formula  symmetry  case  functional  remark  surface energy [J/m²]
CdTe (110)  -  13.9 Å film  r²SCAN+D4  doubtful: it includes the strain energy of another functional's geometry  0.35
cotunnite (PbCl₂)  -  (010) slab, 4.5 Å film  DFT-LDA  doubtful: it includes the strain energy of another functional's geometry  0.18
Mg₃Zn₂O₅ (001)  No. 71  22.5 Å film  rigid-ion Morse (force field)  -  1.99
Ge₃SSeTe (112̄0)  No. 156  9.9 Å film  r2SCAN meta-GGA  doubtful: it includes the strain energy of another functional's geometry  0.18